Relaxed structures from a DFT study of Sn on Al's site in InAl3P4 (P-43m)

They can include metastable forms and reference structures, such as a clean host or a free molecule. Learned potentials proposed many of the starting structures, and made any amorphous part.

A periodic cell (Al17In6P24Sn, charge +1), relaxed in r2SCAN:
48
Lattice="-5.5794 -5.5794 5.5794 -5.5794 5.5794 5.5794 -5.5794 0 -11.1589" pbc="T T T"
P -7.11 1.371 -6.951
Al -8.342 -2.764 -5.61
In -5.55 -0.038 -5.536
Al -8.399 2.816 -5.549
P -9.631 -4.21 -4.21
P -7.041 -1.471 -4.107
P -9.712 1.453 -4.116
Sn -11.159 -2.795 -2.79
Al -5.574 -2.791 -2.773
Al -8.333 0.033 -2.805
Al -2.791 -0.011 -2.789
Al -11.159 2.795 -2.79
Al -5.574 2.785 -2.784
P -7.033 -4.124 -1.452
P -4.124 -1.454 -1.453
P -12.608 1.455 -1.465
P -9.704 4.114 -1.452
P -9.633 -1.378 -1.374
P -7.025 1.465 -1.445
Al -8.336 -2.814 0.036
In -11.179 0.043 0.042
In -5.577 -0.006 -0.002
Al -8.365 2.79 0.006
P -9.7 -4.126 1.467
P -12.605 -1.462 1.46
P -7.03 -1.447 1.465
P -9.697 1.47 1.47
P -4.128 1.456 1.452
P -7.037 4.125 1.454
Al -5.587 -2.793 2.784
Al -13.92 -0.03 2.823
Al -8.372 0.001 2.789
Al -2.822 -0.029 2.758
Al -5.588 2.788 2.775
P -7.04 -4.125 4.112
P -4.136 -1.462 4.12
P -9.712 -1.447 4.115
P -7.047 1.471 4.109
P -4.121 4.109 4.108
Al -8.405 -2.815 5.542
In -5.564 0.043 5.535
In -5.615 5.539 5.537
In -11.163 -0.006 5.583
Al -8.377 2.79 5.574
P -7.107 -1.379 6.953
P -9.715 1.464 7.026
P -7.038 4.113 7.034
Al -8.406 0.032 8.385

A periodic cell (Al17In6P24Sn, charge -1), relaxed in r2SCAN:
48
Lattice="-5.5794 -5.5794 5.5794 -5.5794 5.5794 5.5794 -5.5794 0 -11.1589" pbc="T T T"
Al -8.375 -0.022 -8.344
P -7.012 1.44 -7.063
P -9.702 -1.469 -6.966
Al -8.293 -2.836 -5.597
In -5.553 -0.004 -5.613
Al -8.355 2.755 -5.621
P -9.412 -4.424 -4.278
P -7.023 -1.454 -4.13
P -9.694 1.418 -4.147
P -12.615 4.114 -4.102
Sn -11.026 -2.667 -3.081
Al -5.572 -2.783 -2.784
Al -8.343 0.002 -2.78
Al -2.753 -0.013 -2.767
Al -5.545 2.717 -2.831
Al -11.119 2.772 -2.817
P -7.008 -4.137 -1.456
P -12.571 1.44 -1.5
P -7.012 1.455 -1.455
P -9.672 4.092 -1.465
P -4.116 -1.453 -1.445
P -9.563 -1.393 -1.313
Al -8.305 -2.814 0.046
In -11.166 -0.012 0.012
In -5.596 -0.026 0.007
Al -8.359 2.773 0.003
P -9.651 -4.176 1.45
P -12.547 -1.57 1.42
P -7.019 4.12 1.449
P -7.041 -1.428 1.519
P -4.143 1.413 1.463
P -9.717 1.473 1.459
Al -13.815 -0.122 2.794
Al -8.396 0.026 2.8
Al -5.588 2.77 2.769
Al -5.622 -2.736 2.859
P -9.75 -1.465 4.069
P -7.06 1.483 4.119
P -4.138 4.083 4.098
P -7.043 -4.118 4.182
Al -8.48 -2.781 5.554
In -11.127 -0.001 5.588
In -5.649 -0.008 5.585
Al -8.383 2.798 5.602
In -5.571 5.512 5.567
P -7.407 -1.231 6.889
P -9.796 1.549 7.056
Al -8.5 0.091 8.387

A periodic cell (Al17In6P24Sn, atomic moments summing to 0.4 μB), relaxed in r2SCAN with forces of up to 0.10 eV/Å left:
48
Lattice="-5.5794 -5.5794 5.5794 -5.5794 5.5794 5.5794 -5.5794 0 -11.1589" pbc="T T T"
P -9.707 -1.481 -7.02
P -7.103 1.356 -6.955
Al -8.314 -2.799 -5.61
In -5.545 -0.042 -5.561
Al -8.39 2.783 -5.572
P -9.54 -4.287 -4.242
P -7.03 -1.471 -4.115
P -9.706 1.439 -4.121
P -12.61 4.119 -4.125
Sn -11.14 -2.788 -2.862
Al -8.331 0.021 -2.798
Al -2.773 -0.015 -2.789
Al -11.146 2.789 -2.802
Al -5.557 2.761 -2.813
P -7.022 -4.136 -1.45
P -4.114 -1.462 -1.458
P -12.591 1.444 -1.485
P -7.012 1.463 -1.457
P -9.683 4.108 -1.47
P -9.596 -1.382 -1.358
Al -8.32 -2.81 0.033
In -11.166 0.019 0.022
In -5.577 -0.016 -0.009
Al -8.359 2.781 -0.005
P -12.58 -1.506 1.432
P -4.121 1.435 1.446
P -7.025 4.117 1.446
P -9.679 -4.146 1.451
P -7.023 -1.442 1.479
P -9.7 1.471 1.459
Al -5.597 -2.784 2.806
Al -13.872 -0.059 2.794
Al -8.371 0.01 2.786
Al -2.816 -0.039 2.78
Al -11.153 2.781 2.801
Al -5.577 2.778 2.763
P -7.038 -4.131 4.132
P -9.715 -1.456 4.09
P -7.038 1.472 4.106
P -4.116 4.098 4.095
Al -8.418 -2.798 5.541
In -5.577 0.022 5.541
In -5.583 5.529 5.538
In -11.143 -0.013 5.577
Al -8.368 2.789 5.578
P -7.194 -1.323 6.919
P -9.738 1.489 7.027
Al -8.429 0.046 8.367

A periodic cell (Al17In6P24Sn, charge -1), relaxed in r2SCAN with forces of up to 0.11 eV/Å left:
48
Lattice="-5.5794 -5.5794 5.5794 -5.5794 5.5794 5.5794 -5.5794 0 -11.1589" pbc="T T T"
P -7.289 1.311 -6.933
Al -8.338 -2.766 -5.652
In -5.616 -0.017 -5.564
Al -8.428 2.814 -5.568
In -11.197 -0.062 -5.511
P -9.572 -4.261 -4.368
P -7.057 -1.476 -4.096
P -9.727 1.481 -4.133
P -12.537 -1.556 -4.017
Al -5.583 -2.782 -2.768
Al -2.813 0.003 -2.794
Al -8.308 0.122 -2.821
Al -11.154 2.788 -2.793
Sn -10.624 -3.317 -2.247
P -7.04 -4.121 -1.458
P -12.608 1.466 -1.498
P -6.981 1.524 -1.468
P -9.715 4.125 -1.462
P -4.135 -1.447 -1.444
P -9.538 -1.175 -1.34
Al -8.377 -2.765 -0.012
In -5.609 -0.001 -0.008
In -11.192 0.08 0.034
Al -8.377 2.797 -0.009
P -9.708 -4.122 1.443
P -12.585 -1.475 1.447
P -4.151 1.454 1.425
P -7.023 -1.464 1.474
P -1.48 -1.455 1.459
P -9.698 1.487 1.486
P -7.043 4.128 1.463
Al -11.097 -2.76 2.79
Al -5.588 -2.824 2.796
Al -13.94 -0.006 2.767
Al -8.345 0.016 2.799
Al -2.898 -0.043 2.764
Al -5.581 2.77 2.786
P -7.079 -4.121 4.118
P -4.178 -1.482 4.122
P -9.662 -1.43 4.14
P -4.141 4.122 4.088
P -7.018 1.447 4.153
In -5.643 5.541 5.513
Al -8.332 -2.751 5.635
In -11.165 -0.004 5.574
Al -8.379 2.783 5.58
P -9.699 1.438 7.033
Al -8.334 -0.047 8.33

A periodic cell (Al35In12P48Sn, charge +1), relaxed in r2SCAN:
96
Lattice="5.5794 11.1589 5.5794 5.5794 5.5794 -11.1589 -5.5794 11.1589 -5.5794" pbc="T T T"
P 1.454 15.274 -12.611
Al 2.795 13.947 -11.152
In 0.031 16.707 -11.115
Al 2.825 19.504 -11.121
P 4.057 9.785 -9.79
P 1.447 12.623 -9.707
P -1.462 15.273 -9.699
P 4.127 15.285 -9.705
P 1.463 18.196 -9.685
P 4.136 20.87 -9.699
Sn 5.581 8.373 -8.368
Al 0 13.95 -8.366
Al 5.58 13.956 -8.369
Al 2.796 16.728 -8.358
Al 0 19.527 -8.357
Al 5.58 19.523 -8.37
Al 2.79 22.31 -8.361
Al 5.58 25.098 -8.369
Al 2.755 11.189 -8.348
P 4.051 6.959 -6.959
P 1.453 9.703 -7.032
P -1.453 12.609 -7.049
P 4.116 12.626 -7.041
P 1.453 15.28 -7.032
P 7.033 15.284 -7.032
P 4.119 18.2 -7.038
P 1.453 20.861 -7.031
P 7.025 20.867 -7.039
P 4.116 23.78 -7.039
P 7.102 9.786 -6.947
In 0.003 11.171 -5.575
Al 8.363 13.946 -5.583
Al -2.755 13.971 -5.611
Al 2.786 13.954 -5.573
In 0.005 16.747 -5.585
In 5.571 16.739 -5.584
Al 2.788 19.526 -5.578
Al 8.335 19.502 -5.613
In 5.57 22.322 -5.582
Al 2.756 8.391 -5.541
In 5.547 11.213 -5.532
P -4.053 12.535 -4.201
P 1.449 7.028 -4.11
P -1.447 9.699 -4.136
P 4.125 9.702 -4.116
P 1.463 12.615 -4.118
P 7.046 12.628 -4.101
P -1.449 15.283 -4.125
P 4.127 15.282 -4.124
P 9.705 15.274 -4.127
P 1.462 18.189 -4.124
P 7.033 18.194 -4.12
P 4.127 20.859 -4.129
Al 2.794 5.576 -2.789
Al 0.001 8.373 -2.79
Al -2.756 11.12 -2.764
Al 2.786 11.156 -2.781
Al 0.008 13.948 -2.789
Al 5.572 13.951 -2.781
Al 2.789 16.73 -2.791
Al 8.335 16.699 -2.814
Al -2.752 16.768 -2.808
Al 0.009 19.527 -2.802
Al 5.574 19.529 -2.789
Al 2.791 22.31 -2.798
P 1.453 4.122 -1.459
P -1.472 7.049 -1.475
P 4.116 7.037 -1.458
P 1.452 9.701 -1.453
P -1.457 12.618 -1.46
P 4.117 12.615 -1.459
P 1.455 15.281 -1.455
P -1.446 18.209 -1.456
P 4.118 18.196 -1.465
P 1.463 20.854 -1.464
P 7.024 15.28 -1.445
In 0.03 5.633 -0.044
Al 2.794 8.375 -0.001
In 0.007 11.162 0.005
In 5.578 11.164 -0.002
Al 2.789 13.947 -0.001
Al 8.363 13.943 0.001
In 0.009 16.743 -0.003
In 5.568 16.746 0
Al 2.791 19.522 -0.003
P 1.463 7.043 1.463
P 4.129 9.703 1.452
P 1.46 12.618 1.459
P 7.037 12.612 1.459
P 4.123 15.281 1.452
P 1.461 18.197 1.458
Al 2.784 11.147 2.78
Al 5.58 13.948 2.778
Al 2.787 16.73 2.782
P 4.114 12.618 4.106
In 5.547 11.125 5.533

A periodic cell (Al35In12P48Sn, charge -1), relaxed in r2SCAN:
96
Lattice="5.5794 11.1589 5.5794 5.5794 5.5794 -11.1589 -5.5794 11.1589 -5.5794" pbc="T T T"
Al -0.001 13.95 -13.949
P 1.453 15.278 -12.61
P 4.126 18.176 -12.608
In 0.017 11.17 -11.17
In 5.512 11.169 -11.153
Al 2.79 13.95 -11.165
In -0.017 16.768 -11.188
In 5.569 22.32 -11.156
Al 2.818 19.516 -11.121
P 3.739 9.955 -9.883
P 7.023 12.587 -9.688
P 1.391 12.707 -9.719
P -1.493 15.319 -9.721
P 4.13 15.278 -9.707
P 1.452 18.183 -9.694
P 4.132 20.863 -9.684
Sn 5.658 8.469 -8.649
Al 2.653 11.249 -8.362
Al 5.572 13.938 -8.364
Al -0.033 14.014 -8.405
Al 2.785 16.72 -8.371
Al 5.568 19.514 -8.392
Al 2.781 22.315 -8.364
Al 8.381 16.733 -8.345
P -1.419 12.622 -7.101
P 4.117 18.186 -7.051
P 6.989 20.87 -7.108
P 4.081 7.041 -7.04
P 1.436 9.705 -7.025
P 4.1 12.619 -7.036
P 1.445 15.28 -7.035
P 7.03 15.274 -7.029
P 9.698 18.2 -7.001
P 1.443 20.855 -7.035
P 4.113 23.779 -7.042
P 7.165 9.798 -6.892
In 0.004 5.587 -5.577
Al 2.788 8.365 -5.588
In -0.034 11.159 -5.583
In 5.568 11.178 -5.564
Al -2.726 13.901 -5.613
Al 2.776 13.941 -5.577
Al 8.373 13.951 -5.571
In -0.005 16.726 -5.573
In 5.563 16.73 -5.58
Al 2.792 19.52 -5.591
Al 8.268 19.552 -5.627
P -3.809 12.329 -4.297
P 1.485 7.01 -4.119
P -1.378 9.611 -4.132
P 4.119 9.698 -4.124
P 1.445 12.603 -4.121
P 7.034 12.631 -4.107
P -1.461 15.272 -4.116
P 4.114 15.269 -4.124
P 9.709 15.293 -4.126
P 1.467 18.18 -4.134
P 7.014 18.187 -4.129
P 4.135 20.857 -4.148
Al -0.005 2.783 -2.768
Al 2.769 5.559 -2.763
Al 0.045 8.32 -2.792
Al 5.569 8.357 -2.789
Al -2.679 11.035 -2.787
Al 2.783 11.145 -2.788
Al -0.007 13.933 -2.783
Al 5.577 13.951 -2.781
Al -2.76 16.749 -2.761
Al 2.784 16.719 -2.789
Al 8.361 16.741 -2.792
Al 0.027 19.524 -2.809
Al 5.576 19.53 -2.791
Al 2.806 22.312 -2.811
P -1.466 7.057 -1.486
P 4.115 12.612 -1.46
P 7.026 15.285 -1.457
P -1.433 18.226 -1.461
P 4.119 18.179 -1.47
P 1.483 20.837 -1.496
P 1.435 4.106 -1.404
P 4.115 7.025 -1.446
P 1.467 9.681 -1.447
P 1.446 15.274 -1.445
Al 2.784 8.348 0.019
In 0.015 11.15 0
In 5.571 11.159 0.002
Al 2.79 13.942 0.006
Al 8.358 13.95 -0.003
Al 2.801 19.516 -0.009
In 0.035 22.278 -0.028
P 1.453 18.199 1.447
P 4.123 9.697 1.463
P 1.47 12.599 1.462
P 7.029 12.616 1.46
P 4.133 15.277 1.453
Al 2.792 16.74 2.77

A periodic cell (Al35In12P48Sn, atomic moments summing to 0.4 μB), relaxed in r2SCAN with forces of up to 0.12 eV/Å left:
96
Lattice="5.5794 11.1589 5.5794 5.5794 5.5794 -11.1589 -5.5794 11.1589 -5.5794" pbc="T T T"
Al 0.002 13.951 -13.945
P 4.104 12.618 -12.615
P 1.455 15.299 -12.617
In -0.003 11.165 -11.16
Al 2.789 13.954 -11.16
In 5.584 16.74 -11.152
In -0.002 16.719 -11.124
Al 2.815 19.521 -11.135
P 4.017 9.816 -9.789
P 1.452 12.633 -9.717
P -1.464 15.269 -9.687
P 4.128 15.281 -9.703
P 1.459 18.197 -9.697
P 7.041 18.19 -9.69
P 4.134 20.867 -9.694
P 7.038 23.773 -9.695
Sn 5.57 8.291 -8.386
Al 0.003 8.367 -8.363
Al -2.778 11.153 -8.376
Al 2.749 11.19 -8.359
Al 0.013 13.949 -8.389
Al 5.581 13.95 -8.364
Al 2.792 16.73 -8.368
Al 8.371 16.728 -8.362
Al 5.577 19.524 -8.369
Al 2.787 22.31 -8.36
P -1.423 12.616 -7.083
P 1.452 9.706 -7.026
P 7.122 9.794 -6.957
P 4.113 12.623 -7.038
P 1.456 15.281 -7.04
P 7.034 15.281 -7.023
P 4.119 18.194 -7.041
P 9.699 18.198 -7.031
P 1.452 20.858 -7.027
P 7.018 20.863 -7.047
P 4.116 23.78 -7.039
P 3.943 6.935 -6.885
In -0.001 5.584 -5.569
In -0.012 11.169 -5.58
In 5.561 11.188 -5.555
Al 2.781 13.947 -5.575
Al -2.714 13.951 -5.634
Al 8.376 13.954 -5.569
In 0.013 16.744 -5.581
In 5.573 16.739 -5.576
Al 2.794 19.523 -5.579
Al 8.337 19.526 -5.599
Al 2.785 25.1 -5.572
Al 2.719 8.376 -5.511
P -3.93 12.497 -4.273
P 1.424 7.027 -4.073
P -1.427 9.672 -4.134
P 4.121 9.7 -4.118
P 1.458 12.609 -4.115
P 7.042 12.625 -4.106
P -1.444 15.288 -4.127
P 4.121 15.274 -4.123
P 9.708 15.3 -4.115
P 1.47 18.19 -4.12
P 7.037 18.192 -4.118
P 4.132 20.855 -4.129
Al 0.004 2.787 -2.785
Al 2.789 5.573 -2.787
Al -0.013 8.357 -2.767
Al 5.577 8.365 -2.782
Al -2.73 11.113 -2.795
Al 2.783 11.145 -2.78
Al 0.003 13.945 -2.789
Al 5.563 13.934 -2.781
Al 2.791 16.725 -2.785
Al 8.315 16.696 -2.776
Al -2.752 16.764 -2.793
Al 0.022 19.53 -2.796
P 1.464 4.118 -1.45
P 4.119 7.033 -1.454
P -1.456 12.615 -1.457
P 4.106 12.608 -1.454
P -1.439 18.22 -1.457
P 4.124 18.189 -1.461
P 1.478 20.848 -1.47
P 1.45 9.695 -1.447
P 1.453 15.277 -1.447
P 7.003 15.252 -1.44
In 0.021 5.611 -0.021
Al 2.795 8.373 0.005
In 5.578 11.164 0.002
Al 2.788 13.944 0.009
In 0.001 16.744 0.001
Al 2.795 19.514 0.001
In 0.009 22.294 -0.033
P 1.466 7.041 1.466
P 4.133 9.702 1.46
P 7.036 12.611 1.464
P 4.126 15.277 1.459
Al 2.789 16.729 2.789

A periodic cell (Al17In6P24Sn, charge +1), relaxed in HSE06:
48
Lattice="-5.5794 -5.5794 5.5794 -5.5794 5.5794 5.5794 -5.5794 0 -11.1589" pbc="T T T"
P -7.095 1.38 -6.96
Al -8.343 -2.767 -5.603
Al -8.398 2.813 -5.554
In -5.548 -0.041 -5.543
P -9.644 -4.2 -4.197
P -7.04 -1.465 -4.107
P -9.713 1.455 -4.118
Sn -11.16 -2.79 -2.792
Al -5.576 -2.792 -2.774
Al -8.341 0.033 -2.802
Al -2.792 -0.008 -2.79
Al -11.162 2.792 -2.789
Al -5.574 2.788 -2.785
P -4.124 -1.454 -1.453
P -12.61 1.453 -1.459
P -9.702 4.115 -1.458
P -7.036 -4.125 -1.448
P -9.643 -1.388 -1.381
P -7.027 1.464 -1.45
Al -8.34 -2.812 0.037
In -11.179 0.036 0.041
In -5.58 -0.007 -0.006
Al -8.366 2.79 0.005
P -9.705 -4.128 1.463
P -12.608 -1.464 1.457
P -7.031 -1.446 1.464
P -9.7 1.468 1.467
P -4.127 1.452 1.45
P -7.038 4.128 1.452
Al -5.59 -2.792 2.786
Al -13.919 -0.027 2.817
Al -8.37 0.005 2.79
Al -2.82 -0.026 2.763
Al -5.588 2.788 2.772
P -7.039 -4.128 4.118
P -4.132 -1.466 4.121
P -9.708 -1.447 4.116
P -7.041 1.468 4.114
P -4.121 4.112 4.107
Al -8.402 -2.812 5.546
In -5.559 0.036 5.537
In -5.611 5.541 5.539
In -11.16 -0.007 5.582
Al -8.375 2.789 5.577
P -7.098 -1.384 6.961
P -9.717 1.464 7.028
P -7.037 4.118 7.035
Al -8.403 0.034 8.382

A periodic cell (Al17In6P24Sn, net moment 1 μB), relaxed in HSE06:
48
Lattice="-5.5794 -5.5794 5.5794 -5.5794 5.5794 5.5794 -5.5794 0 -11.1589" pbc="T T T"
P -9.705 -1.487 -7.016
P -7.099 1.362 -6.963
Al -8.309 -2.803 -5.604
In -5.547 -0.036 -5.559
Al -8.384 2.783 -5.573
P -9.542 -4.286 -4.242
P -7.023 -1.473 -4.11
P -9.706 1.44 -4.126
P -12.611 4.114 -4.121
Sn -11.139 -2.786 -2.867
Al -8.333 0.019 -2.799
Al -2.766 -0.016 -2.784
Al -11.14 2.788 -2.802
Al -5.556 2.752 -2.813
P -7.02 -4.14 -1.455
P -4.119 -1.456 -1.457
P -12.591 1.449 -1.491
P -7.013 1.457 -1.456
P -9.685 4.11 -1.463
P -9.599 -1.385 -1.361
Al -8.323 -2.813 0.027
In -11.172 0.017 0.017
In -5.577 -0.013 -0.002
Al -8.359 2.778 -0.004
P -12.577 -1.509 1.44
P -7.024 4.123 1.437
P -9.671 -4.151 1.455
P -7.033 -1.442 1.476
P -4.12 1.44 1.45
P -9.703 1.464 1.455
Al -5.6 -2.775 2.803
Al -13.878 -0.06 2.792
Al -8.37 0.015 2.788
Al -2.816 -0.039 2.784
Al -11.148 2.777 2.801
Al -5.582 2.781 2.759
P -7.033 -4.126 4.135
P -9.718 -1.457 4.083
P -7.037 1.477 4.109
P -4.119 4.092 4.093
Al -8.421 -2.795 5.539
In -5.579 0.019 5.541
In -5.584 5.525 5.54
In -11.135 -0.007 5.577
Al -8.372 2.793 5.578
P -7.2 -1.324 6.917
P -9.735 1.496 7.036
Al -8.429 0.044 8.367

A periodic cell (Al17In6P24Sn, net moment 1 μB), relaxed in HSE06:
48
Lattice="-5.5794 -5.5794 5.5794 -5.5794 5.5794 5.5794 -5.5794 0 -11.1589" pbc="T T T"
P -9.72 -1.488 -7.015
P -7.14 1.338 -6.934
Al -8.328 -2.795 -5.596
In -5.559 -0.039 -5.551
Al -8.406 2.785 -5.563
P -9.579 -4.254 -4.226
P -7.032 -1.471 -4.102
P -9.718 1.448 -4.108
Sn -11.158 -2.777 -2.805
Al -5.573 -2.791 -2.769
Al -8.326 0.034 -2.788
Al -2.79 -0.007 -2.791
Al -11.16 2.795 -2.792
P -7.028 -4.132 -1.451
P -12.6 1.45 -1.475
P -7.011 1.48 -1.455
P -9.696 4.118 -1.463
P -4.122 -1.451 -1.447
P -9.572 -1.351 -1.341
Al -8.318 -2.795 0.036
In -11.164 0.026 0.027
In -5.587 -0.003 -0.003
Al -8.364 2.794 -0.002
P -9.689 -4.132 1.448
P -12.593 -1.491 1.435
P -7.031 4.13 1.448
P -1.463 -1.455 1.46
P -7.022 -1.439 1.487
P -4.128 1.444 1.451
P -9.701 1.479 1.464
Al -11.141 -2.797 2.767
Al -5.604 -2.789 2.814
Al -13.895 -0.043 2.793
Al -8.369 0.02 2.791
Al -2.835 -0.038 2.791
Al -5.585 2.786 2.766
P -7.051 -4.133 4.134
P -9.718 -1.444 4.088
P -7.038 1.482 4.116
P -4.128 4.105 4.1
Al -8.422 -2.792 5.544
In -5.577 0.026 5.548
In -5.594 5.54 5.548
In -11.148 -0.004 5.577
Al -8.376 2.792 5.587
P -7.183 -1.336 6.919
P -9.739 1.486 7.038
Al -8.423 0.041 8.369

A periodic cell (Al17In6P24Sn, charge -1), relaxed in HSE06:
48
Lattice="-5.5794 -5.5794 5.5794 -5.5794 5.5794 5.5794 -5.5794 0 -11.1589" pbc="T T T"
P -7.046 -1.473 -9.675
Al -8.37 -0.019 -8.331
P -6.999 1.463 -7.082
P -9.696 -1.48 -6.961
Al -8.29 -2.84 -5.585
In -5.566 0.004 -5.618
Al -8.356 2.748 -5.625
P -9.416 -4.433 -4.282
P -7.016 -1.452 -4.122
P -9.698 1.415 -4.147
Sn -11.011 -2.653 -3.105
Al -8.351 -0.004 -2.776
Al -2.747 -0.014 -2.76
Al -5.541 2.71 -2.834
Al -11.114 2.778 -2.817
P -7.009 -4.146 -1.45
P -7.012 1.449 -1.46
P -12.574 1.451 -1.508
P -9.673 4.1 -1.457
P -4.125 -1.452 -1.448
P -9.569 -1.394 -1.3
Al -8.304 -2.815 0.05
In -11.178 -0.004 0.012
In -5.594 -0.022 0.012
Al -8.359 2.769 0.001
P -9.648 -4.188 1.448
P -12.545 -1.58 1.419
P -7.022 4.125 1.441
P -7.046 -1.425 1.518
P -4.133 1.415 1.467
P -9.718 1.469 1.458
Al -13.814 -0.127 2.788
Al -8.393 0.031 2.806
Al -11.154 2.787 2.798
Al -5.59 2.771 2.76
Al -5.626 -2.729 2.862
P -9.753 -1.466 4.061
P -7.05 1.488 4.12
P -4.141 4.076 4.094
P -7.037 -4.117 4.187
Al -8.48 -2.777 5.551
In -11.116 0.001 5.592
In -5.645 -0.016 5.584
Al -8.387 2.798 5.597
In -5.577 5.501 5.57
P -7.415 -1.225 6.884
P -9.796 1.561 7.065
Al -8.504 0.092 8.387

A periodic cell (Al17In6P24Sn, charge +1), relaxed in DD-RSH-CAM:
48
Lattice="-5.5794 -5.5794 5.5794 -5.5794 5.5794 5.5794 -5.5794 0 -11.1589" pbc="T T T"
P -7.11 1.371 -6.951
Al -8.342 -2.764 -5.61
In -5.55 -0.038 -5.536
Al -8.399 2.816 -5.549
P -9.631 -4.21 -4.21
P -7.041 -1.471 -4.107
P -9.712 1.453 -4.116
Sn -11.159 -2.795 -2.79
Al -5.574 -2.791 -2.773
Al -8.333 0.033 -2.805
Al -2.791 -0.011 -2.789
Al -11.159 2.795 -2.79
Al -5.574 2.785 -2.784
P -7.033 -4.124 -1.452
P -4.124 -1.454 -1.453
P -12.608 1.455 -1.465
P -9.704 4.114 -1.452
P -9.633 -1.378 -1.374
P -7.025 1.465 -1.445
Al -8.336 -2.814 0.036
In -11.179 0.043 0.042
In -5.577 -0.006 -0.002
Al -8.365 2.79 0.006
P -9.7 -4.126 1.467
P -12.605 -1.462 1.46
P -7.03 -1.447 1.465
P -9.697 1.47 1.47
P -4.128 1.456 1.452
P -7.037 4.125 1.454
Al -5.587 -2.793 2.784
Al -13.92 -0.03 2.823
Al -8.372 0.001 2.789
Al -2.822 -0.029 2.758
Al -5.588 2.788 2.775
P -7.04 -4.125 4.112
P -4.136 -1.462 4.12
P -9.712 -1.447 4.115
P -7.047 1.471 4.109
P -4.121 4.109 4.108
Al -8.405 -2.815 5.542
In -5.564 0.043 5.535
In -5.615 5.539 5.537
In -11.163 -0.006 5.583
Al -8.377 2.79 5.574
P -7.107 -1.379 6.953
P -9.715 1.464 7.026
P -7.038 4.113 7.034
Al -8.406 0.032 8.385

A periodic cell (Al17In6P24Sn, net moment 1 μB), relaxed in DD-RSH-CAM:
48
Lattice="-5.5794 -5.5794 5.5794 -5.5794 5.5794 5.5794 -5.5794 0 -11.1589" pbc="T T T"
P -9.701 -1.489 -7.02
P -7.095 1.369 -6.969
Al -8.309 -2.8 -5.603
In -5.543 -0.035 -5.56
Al -8.381 2.786 -5.573
P -9.547 -4.281 -4.238
P -7.024 -1.474 -4.109
P -9.704 1.443 -4.127
P -12.614 4.111 -4.118
Sn -11.137 -2.784 -2.869
Al -8.336 0.018 -2.802
Al -2.764 -0.014 -2.782
Al -5.558 2.749 -2.811
Al -11.14 2.789 -2.802
P -7.021 -4.138 -1.457
P -4.118 -1.458 -1.461
P -12.595 1.453 -1.493
P -7.019 1.456 -1.457
P -9.682 4.107 -1.466
P -9.603 -1.391 -1.366
Al -8.325 -2.817 0.026
In -11.177 0.019 0.018
In -5.576 -0.013 -0.002
Al -8.359 2.778 -0.004
P -12.579 -1.51 1.445
P -7.026 4.123 1.439
P -9.669 -4.15 1.459
P -7.038 -1.443 1.475
P -4.119 1.443 1.454
P -9.7 1.463 1.455
Al -5.6 -2.773 2.8
Al -13.879 -0.057 2.793
Al -8.369 0.015 2.79
Al -2.814 -0.039 2.782
Al -11.147 2.775 2.8
Al -5.584 2.782 2.76
P -7.033 -4.121 4.133
P -9.715 -1.461 4.081
P -7.038 1.478 4.111
P -4.117 4.088 4.092
Al -8.421 -2.796 5.541
In -5.577 0.016 5.54
In -5.588 5.521 5.538
In -11.133 -0.006 5.577
Al -8.373 2.795 5.577
P -7.197 -1.331 6.926
P -9.73 1.498 7.039
Al -8.43 0.041 8.369

A periodic cell (Al17In6P24Sn, net moment 1 μB), relaxed in DD-RSH-CAM:
48
Lattice="-5.5794 -5.5794 5.5794 -5.5794 5.5794 5.5794 -5.5794 0 -11.1589" pbc="T T T"
P -9.716 -1.49 -7.019
P -7.135 1.346 -6.939
Al -8.328 -2.793 -5.595
In -5.555 -0.04 -5.551
Al -8.405 2.787 -5.563
P -9.581 -4.25 -4.223
P -7.033 -1.472 -4.101
P -9.715 1.451 -4.107
Sn -11.156 -2.775 -2.808
Al -5.573 -2.792 -2.77
Al -8.328 0.032 -2.79
Al -2.789 -0.006 -2.79
Al -11.16 2.796 -2.792
P -7.028 -4.13 -1.453
P -4.121 -1.453 -1.45
P -12.603 1.453 -1.477
P -7.016 1.48 -1.457
P -9.693 4.116 -1.467
P -9.576 -1.358 -1.346
Al -8.319 -2.798 0.035
In -11.169 0.027 0.028
In -5.587 -0.003 -0.003
Al -8.363 2.795 -0.002
P -12.596 -1.493 1.439
P -7.033 4.13 1.45
P -9.688 -4.129 1.451
P -1.465 -1.456 1.463
P -7.026 -1.44 1.488
P -4.127 1.447 1.454
P -9.699 1.479 1.465
Al -11.142 -2.799 2.769
Al -5.604 -2.789 2.813
Al -13.895 -0.042 2.794
Al -8.368 0.021 2.791
Al -2.833 -0.036 2.791
Al -5.587 2.786 2.767
P -7.053 -4.129 4.131
P -9.714 -1.448 4.086
P -7.04 1.482 4.117
P -4.127 4.102 4.099
Al -8.422 -2.794 5.545
In -5.574 0.025 5.547
In -5.597 5.539 5.546
In -11.146 -0.004 5.577
Al -8.376 2.794 5.586
P -7.182 -1.34 6.925
P -9.735 1.488 7.041
Al -8.424 0.039 8.372
